| Crystal | Symmetry | Case | Theory | Remark | Result |
|---|---|---|---|---|---|
| monoclinic La6AgAuO12 | C2/m, No. 12 | -3% (001) biaxial strain | DFT-HSE06 | doubtful: two programs disagree under PBEsol | energy relative to the unstrained cell 24.34 meV/atom |
| karrooite (MgTi2O5) | Cmcm, No. 63 | [010], [100] shear strain component = +3.6% | rigid-ion Morse (force field) | - | energy relative to the unstrained cell 3.299 meV/atom; shear stress 2.519 GPa |
| beta-BaCu2S2 | - | +1.5% uniaxial deformation along [110], cell otherwise fixed | DFT-PBEsol | - | energy relative to the unstrained cell 1.284 meV/atom; uniaxial stress, positive in tension 1.588 GPa |
| tetragonal MgSc2Fe | P4/mmm, No. 123 | -2% (001) biaxial strain | DFT-r2SCAN | - | energy relative to the unstrained cell 7.655 meV/atom; mean in-plane stress, positive in tension -3.080 GPa |
| monoclinic Fe2Mn | C2/m, No. 12 | uniaxial strain ∥ [010]: +3% | PET-OMat-S (machine-learned potential) | - | energy relative to the unstrained cell 1.540 meV/atom; uniaxial stress, positive in tension 2.150 GPa |
| tetragonal Na2SiMoN4 | I-4, No. 82 | +1.5% (001) biaxial strain | DFT-r2SCAN | - | energy relative to the unstrained cell 2.164 meV/atom; mean in-plane stress, positive in tension 1.700 GPa |
| trigonal Ti4W5 | P-3m1, No. 164 | +2% (10-10) biaxial strain | EAM (force field) | - | energy relative to the unstrained cell 15.62 meV/atom; mean in-plane stress, positive in tension 7.362 GPa |
| orthorhombic Sr2CaMgCl8 | Cmmm, No. 65 | -1% (100) biaxial strain | DFT-r2SCAN | - | energy relative to the unstrained cell 1.720 meV/atom; mean in-plane stress, positive in tension -0.788 GPa |